Calculated properties

Task: estimate the RS-DDH result for the Al_Ga defect in Ga2SSe2 in I41md, No. 109 (1 in 12).
Answer: calculated widest band gap in the vicinity of the Fermi level 3.203 eV and calculated electronic gap between occupied and empty levels 3.203 eV

Task: estimate the HSE06 result for Mo2Rh2Pt5(100) in C2/m, No. 12 (4.1 Å film).
Answer: electron work function 4.85 eV

Q: What does PBEsol give for the Sb_S defect in AgBiSF2 in Cmcm, No. 63 (1 in 6)?
A: The total spin moment m_s of the cell is 1 Bohr magnetons and the max. atomic spin moment m_s is 0.251 Bohr magnetons.

Q: What does vdW-DF-cx give for the Au_Ti defect (15-fold site) in Ti5Ge3 in P63/mcm, No. 193 (1 in 20) (remark: doubtful: it includes the strain energy of another functional's geometry)?
A: The substitutional energy is 1.32 eV.

Task: estimate the HSE06 result for CaPtSi in P213, No. 198.
Answer: atomic volume 21.3 A^3/atom

Q: What does SevenNet-l3i5 (machine-learned potential) give for Zr4Zn6AlSn5 in Fmmm?
A: The polycrystalline transverse sound velocity is 1.615 km s⁻¹ and the elastic Debye temperature θ_D is 202.2 K.

Q: What does r²SCAN give for the K_Sr defect (16-fold site) in Sr5Ga9 in R-3m, No. 166 (1 in 10) (remark: doubtful)?
A: The substitutional energy is 1.20 eV.

Task: estimate the PBEsol result for the (11-20) surface of SrPtTeO6 in P312 (5.2 Å film).
Answer: IP 6.23 eV

Q: What does LDA give for a (110) film of TiFe2Rh (about 8 Å thick, with Mn for the outermost Fe)?
A: The D(E) averaged from about 0.2 eV below to about 0.2 eV above E_F is 1.009 states/eV per atom, the spin polarisation near the Fermi level is -26.82 % and the max. atomic spin moment m_s is 3.169 Bohr magnetons.

Task: estimate the PBEsol result for a neutral Sr interstitial in Sr3Pd7Si2 in C2/m (36-atom cell).
Answer: maximum host-atom displacement 1.783 Å

Q: What does PBEsol give for MnFe3Ni8 in C2?
A: The D(E) averaged from about 0.4 eV below to about 0.4 eV above E_F is 0.953 states/eV per atom, the spin polarisation near the Fermi level is -38.08 % and the max. atomic spin moment m_s is 3.130 Bohr magnetons.

Q: What does HSE06 give for the Ge_C defect (site 1 of 8) in NbSi3C4 in Pm, No. 6 (1 in 16)?
A: The D(E) averaged from about 0.4 eV below to about 0.4 eV above E_F is 0.131 states/eV per atom.